Q: What does DD-RSH-CAM give for interstitial C in 2H-MoS2 (space group P63/mmc)?
A: The distance from the C atom to its nearest neighbour, S (charge -1) is 1.64 Å and the distance from the C atom to its nearest neighbour, S (charge -2) is 1.66 Å.